Task: estimate the r²SCAN on HSE06 geometries result for a substitutional Zn impurity at the La site in A-La2O3 (net charge 0, electron spin 1/2, roughly Cs local symmetry) (remark: a lower, rearranged state exists).
Answer: N↑ − N↓ summed over all La atoms -0.01 electrons, N↑ − N↓ summed over all O atoms 1.01 electrons and N↑ − N↓ summed over all Zn atoms 0.00 electrons